{"compound": "polar orthorhombic (Pca21) ZrO2 with Sn on 6.25% of the cation sites", "system": "(001) film at +2% biaxial strain, one quasi-random Zr30Sn2O64 cell, uniform polarization reversal through the tetragonal structure", "method": "r²SCAN+rVV10", "remark": "not checked against measurements; the tetragonal structure is no minimum here, so the path may pass by others", "energy offset of the reversed-polarization state from the starting state, without dopant migration [meV per formula unit]": 2.0, "c-axis spontaneous polarization, half the polarization change on switching [μC cm⁻²]": 41.5}
{"compound": "a single In adatom on Ni(111)", "method": "RPBE", "remark": "the same calculation in r2SCAN+rVV10 missed its lab check on metal adatoms", "adatom binding energy relative to the free atom (negative = bound) [eV]": -2.675}